Calculated properties

With DD-RSH-CAM, we obtain for V_C in 2H-carborundum (remark: further charges may be stable) a transition level below conduction band (+2/+1) of 1.67 eV, a transition level above valence band (+1/0) of 1.92 eV, a transition level below conduction band (+1/0) of 1.52 eV, a transition level above valence band (0/-2) of 2.79 eV and a transition level below conduction band (0/-2) of 0.65 eV.